First-principles data

formula	symmetry	method	result
Tb5Sb3	P63/mcm	r2SCAN+rVV10	stiffness matrix element C11 141 GPa; stiffness matrix element C12 60.6 GPa; stiffness matrix element C13 35.0 GPa; stiffness matrix element C33 129 GPa; stiffness matrix element C44 40.4 GPa
NbVPt2	P4/mmm	DFT (r2SCAN)	interband imaginary permittivity ε″ at 3 eV 19; interband imaginary permittivity ε″ at 5 eV 12